α-cristobalite SiO2(101) with 4.9 single silanols per nm², band of the bend of CH bonded to two C and Hf (mixed with the C-C stretch of CH bonded to two C and Hf; the 3rd highest in wavenumber of 5 such; 2 modes per cell) at the reacting site before the step O-Hf(C5H5)(OH)2* + H2O → O-Hf(OH)3* + CpH (earlier: HfCp(NMe2)3 binds at O-H and loses NMe2 as HNMe2, then H2O replaces the grafted group's NMe2 with OH, releasing HNMe2 (twice)), 1.6 nm² cell
functional: r²SCAN+rVV10
remark: not checked against measurements
infrared intensity (per cell, field normal to the surface): 6.4 km/mol